We ran PBE0-D3(BJ) on the gas-phase reaction ZnEt2(OMe2) → ZnEt2 + Me2O (remark: a ligand is only loosely held) and found that its Zn-O distance to the leaving ligand in the reactant is 2.468 Å, its total Wiberg-Mayer bond order to the leaving ligand is 0.04, its Bader charge on the leaving ligand in the reactant is 0.01 e and its electronic dissociation energy to unrelaxed fragments is 34 kJ/mol.